Calculated properties

O vacancy near the SiO2/GaN interface, polar faces of GaN, 1.8 Å into the amorphous SiO2 from interface 2, the N face, (000-1), of GaN against SiO2, total charge +1, reaction: H in the O vacancy → the vacancy + H on a nearby anion / HSE06 + transition-state theory with a kT/h prefactor (remark: one path at one site in one model; not checked against measurements) / log10 of the zero-point-corrected forward rate per second (at 125 °C): -3.4 / log10 of the zero-point-corrected forward rate per second (at 400 °C): 3.5 / log10 of the zero-point-corrected reverse rate per second (at 125 °C): 2.7 / log10 of the zero-point-corrected reverse rate per second (at 400 °C): 7.1
V_O near the Al2O3/GaN(0001) interface, 1.1 Å into the amorphous Al2O3 from interface 2, the N face, (000-1), of GaN against Al2O3, total charge +2, reaction: among the atoms of H in the O vacancy + H on a nearby anion, a step that breaks N-H, Al-H, Al-O, Al-H and Al-O and forms N-Al, Al-H, Al-H and O-H / r2SCAN + transition-state theory with a kT/h prefactor (remark: one path at one site in one model; a more direct path may be much lower; not checked against measurements) / log10 of the zero-point-corrected forward rate per second (at 125 °C): -0.5 / log10 of the zero-point-corrected forward rate per second (at 400 °C): 5.2 / log10 of the zero-point-corrected reverse rate per second (at 125 °C): -2.3 / log10 of the zero-point-corrected reverse rate per second (at 400 °C): 4.1